DFT results

[r2SCAN with HSE06 band edges] Be₅Te₃Se₂ in I-4m2, No. 119, Beᵢ (remark: further charges may be stable): number of unpaired electrons in the +2 charge state = 0.00, number of unpaired electrons in the +1 charge state = 1, number of unpaired electrons in the 0 charge state = 0.00
[HSE06] monoclinic zirconium(IV) oxide, nearest-neighbor C_O–Y_Zr pair (remark: C_O–Y_Zr(+5) may not be converged; C_O(+6) may not be converged): association energy (isolated defects minus complex) for C_O⁶⁺ + Y_Zr⁻ ⇌ (C_O-Y_Zr)⁵⁺ = 1.42 eV
[HSE06] chalcopyrite silver indium disulfide, Vac_In (remark: further charges may be stable): ε(−/3−) − E_v = 1.51 eV, E_c − ε(−/3−) = 0.02 eV
[r²SCAN] (100) Heusler Ru₂MnGe surface, MnGe-terminated, with 2 Ru beneath: E_vac − E_F = 3.30 eV
[HSE06] (001) AgHg₂AlTe₄ surface in I-42m, No. 121, terminated by half a layer of Hg, with 2 Te beneath, from the bulk band edges: ionization potential (IP) = 5.28 eV
[r²SCAN] (101) n = 2 Ruddlesden–Popper Sr₃Ti₂O₇ surface, terminated by half a layer of Sr, with O, Sr and O beneath: change in distance of the outermost Sr atoms from the slab midplane on relaxation = -0.27 angstrom
[r²SCAN] (110) alpha-tricalcium dinitride surface, Ca₂N-terminated, with Ca₂N₂ beneath and, on the other side, N-terminated, with 3 Ca beneath: averaged surface energy E_surf = 0.99 J/m2, filled surface-state position with respect to the VB maximum = 0.24 eV, empty surface state depth below E_C = 0.47 eV, directionally averaged mean tensile surface stress f = 0.7 N/m
[r2SCAN+rVV10] La6SbP2Te3 in C2/m, (20-1) surface, ending in half a plane of Te over 3 La: surface formation energy = 1.11 J/m2
[r²SCAN] titanium in P6₃/mmc, No. 194, Vac_Ti-mediated Ge_Ti diffusion, hcp: migration barrier in the (0 0 1) plane = 0.93 eV, maximum saddle-point energy of jumps in which the solute moves = 0.93 eV, upper-bound migration barrier for 3D percolation = 1.32 eV, activation energy for diffusion (E_a) = 3.12 eV, single-vacancy formation energy = 2.34 eV, vacancy–solute binding energy (positive values indicate attraction) = 0.15 eV
[HSE06] YSi₃N₅ in P2₁2₁2₁, No. 19, Siᵢ: ε(4+/2+) − E_v = 1.91 eV, E_c − ε(4+/2+) = 3.23 eV, ε(2+/+) − E_v = 2.49 eV, E_c − ε(2+/+) = 2.66 eV, ε(+/0) − E_v = 3.14 eV, E_c − ε(+/0) = 2.01 eV
[HSE06] antarcticite (CaCl₂·6H₂O), (10-11) surface plane, H-terminated, with O (out of HO₂), H and Cl beneath, from the bulk band edges: conduction band minimum below the vacuum level = 1.52 eV
[HSE06] (110) Mg₃HgS₄ surface in P-43m, No. 215, Mg₂S₂-terminated, with MgHgS₂ beneath, from the bulk band edges: ionization potential (IP) = 6.82 eV